When EuSnSi3O9 (P-6c2) is calculated with DFT-r2SCAN, the closest Si–O contact distance is 1.61 angstrom, the closest Sn–O contact distance is 2.05 angstrom and the closest Eu–O contact distance is 2.63 angstrom. When ZnMo6Te6 (C2) is calculated with r2SCAN+rVV10, the formation energy per atom is -0.3 eV per atom.